Q: What does PBE+D3(BJ) give for a two-dimensional crystal of niobium(IV) selenide (space group P63/mmc, hexagonal) (4 monolayers)?
A: The electronic density of states near the Fermi level (within about 0.2 eV) is 0.903 states/eV per atom.

Q: What does PBEsol give for neutral Te on the Se site (TeSe) in TeSe2 (space group P43212, tetragonal) (Se-rich limit, 24-atom supercell) (remark: doubtful: it includes the strain energy of another functional's geometry)?
A: The E_form is -0.4 eV.

Task: estimate the PBE result for a (010) slab of tungsten carbide (W6C5) (space group C2/m, monoclinic) (t_film = 9.1 Å).
Answer: electronic density of states near the Fermi level (within about 0.2 eV) 0.473 states/eV per atom

Task: estimate the r2SCAN result for a neutral missing Ga atom (VGa) (next to 4 Sb) in Ga3AsSb2 (space group I-4m2, tetragonal) (pure-element reservoirs, 30-atom supercell).
Answer: E_form 2.4 eV